Calculated properties

crystal & symmetry & method & remark & mixing enthalpy with respect to C2/m Nb3Al8 and C2/m Ti3Al8 [meV/atom] \\
\hline
TiNb2Al8 & C2/m & r2SCAN+rVV10 & doubtful: it includes the strain energy of another functional's geometry & 5.733 \\